{"formula": "InI₇", "sg": "P1̄, #2", "xc": "r²SCAN+rVV10", "crystal density [g/cm³]": 5.07, "cohesive energy of the solid [eV atom⁻¹]": 1.88}